rev-vdW-DF2 gives In$_{3}$GaSe$_{4}$ (space group Cmmm, no. 65) (+1.5% uniaxial strain along [001]) an electronic density of states near the Fermi level (within about 0.2 eV) of 0.380 states/eV per atom.
PBE gives PdTi$_{3}$Ge$_{2}$Si$_{2}$ (space group Pm, no. 6) a volume of 16.2 A^3/atom.
PBEsol predicts that Ta$_{3}$VO$_{10}$ (space group Pm, no. 6) (+3% biaxial strain in the (001) plane, other dimensions held) (remark: doubtful) has a hole conductivity effective mass (directional harmonic mean) of 3.084 m₀.
PBEsol gives MnFeNi$_{2}$ (space group Pmmm, no. 47) (+1% biaxial strain in the (001) plane) an electronic density of states near the Fermi level (within about 0.4 eV) of 0.959 states/eV per atom, a largest single-site spin moment (m$_{max}$) of 2.802 μB, an E(ε) − E(0) of 2.672 meV per atom and an average in-plane stress (tensile positive) of 4.193 GPa.